First-principles data

We ran r²SCAN on BiPdSe in F$\bar{4}$3m and found that its theoretical electronic band gap E$_{g}$ with SOC included is 0.00 eV. Experiment gives BiPdSe (C2) a band gap of 0 eV (a metal, no gap). When YbAuBi in P6$_{3}$mc is calculated with HSE06, the theoretical electronic band gap E$_{g}$ with SOC included is 0.00 eV. When CaIrSn in P4/nmm is calculated with r²SCAN, the theoretical electronic band gap E$_{g}$ with SOC included is 0.00 eV. We ran r²SCAN on Ni2Rh2IrPt2 in C2/m and found that its theoretical electronic band gap E$_{g}$ with SOC included is 0.00 eV. When Ra$_{2}$SrRuO$_{6}$ in Fm$\bar{3}$m is calculated with r²SCAN, the theoretical electronic band gap E$_{g}$ with SOC included is 0.00 eV. When Ir$_{2}$TaAl in I4/mmm is calculated with r²SCAN, the theoretical electronic band gap E$_{g}$ with SOC included is 0.00 eV. When La$_{2}$Pt$_{4}$AlSi$_{3}$ in P$\bar{4}$m2 is calculated with r²SCAN, the theoretical electronic band gap E$_{g}$ with SOC included is 0.00 eV. We ran r²SCAN on Mn$_{2}$Pt$_{3}$Al in Cmmm and found that its theoretical electronic band gap E$_{g}$ with SOC included is 0.00 eV. When NaNiPuSe3 in Cmcm is calculated with r²SCAN, the theoretical electronic band gap E$_{g}$ with SOC included is 0.00 eV. We ran r²SCAN on CrPd8Au2 in C2/m and found that its theoretical electronic band gap E$_{g}$ with SOC included is 0.00 eV. When Y$_{4}$ZnTe in Pnma is calculated with r²SCAN, the theoretical electronic band gap E$_{g}$ with SOC included is 0.00 eV. When Ta4NbIr5 in P4/mmm is calculated with r²SCAN, the theoretical electronic band gap E$_{g}$ with SOC included is 0.00 eV. When NbPt$_{6}$Cu in P4/mmm is calculated with r²SCAN, the theoretical electronic band gap E$_{g}$ with SOC included is 0.00 eV. When La$_{6}$PtTe$_{2}$ in P$\bar{6}$2m is calculated with r2SCAN+rVV10, the theoretical electronic band gap E$_{g}$ with SOC included is 0.00 eV. When HfTiMoAl in F$\bar{4}$3m is calculated with r²SCAN, the theoretical electronic band gap E$_{g}$ with SOC included is 0.00 eV. We ran HSE06 on AgSb2TeSe3 in R-3m and found that its theoretical electronic band gap E$_{g}$ with SOC included is 0.00 eV. We ran r2SCAN+rVV10 on In$_{2}$HfS$_{3}$ in P2$_{1}$/m and found that its theoretical electronic band gap E$_{g}$ with SOC included is 0.00 eV. When Ba$_{8}$PdAu$_{2}$ in C2/m is calculated with r²SCAN, the theoretical electronic band gap E$_{g}$ with SOC included is 0.00 eV. We ran HSE06 on Li$_{4}$TbHo$_{3}$Te$_{8}$ in R$\bar{3}$m (remark: 4f levels left out) and found that its theoretical electronic band gap E$_{g}$ with SOC included is 1.25 eV. When Cu$_{2}$HgGeTe$_{2}$Se$_{2}$ in Fmm2 is calculated with r2SCAN+rVV10, the theoretical electronic band gap E$_{g}$ with SOC included is 0.00 eV. When SrIrSiN in P4/nmm is calculated with HSE06, the theoretical electronic band gap E$_{g}$ with SOC included is 0.00 eV. When Sc$_{4}$GeTe$_{3}$ in I4/mmm is calculated with HSE06, the theoretical electronic band gap E$_{g}$ with SOC included is 0.00 eV. When Ag$_{5}$BiSe$_{6}$ in C2/m is calculated with HSE06, the theoretical electronic band gap E$_{g}$ with SOC included is 0.00 eV. When Zr$_{3}$NiIr$_{2}$Al$_{3}$ in P$\bar{6}$2m is calculated with r²SCAN, the theoretical electronic band gap E$_{g}$ with SOC included is 0.00 eV.